First-principles data

compound	space group	theory	result
intermetallic Y$_{2}$RhPt$_{5}$	I4$_{1}$22	DFT (PBE)	density 15.03 g/cm³; energy above competing phases 13 meV/atom; cohesive energy 6.13 eV/atom; states at Fermi level 0.88 per eV per atom
Cr2F5	C2/m	r2SCAN+U	density 2.70 g/cm³; energy above competing phases 52 meV/atom